formula & space group & system & functional & remark & formation energy ΔE$_f$ with the Fermi level at the center of the bandgap [eV] & stable charge state q at midgap E$_F$ [e] \\
\hline
In3AlAs4 & P-43m & Gd on Al's site, an ordered alloy, with the pure elements as reservoirs & r2SCAN+rVV10 with HSE06 band edges & the guest's 4f shell is frozen; not checked against measurements & -0.70 & 0.00 \\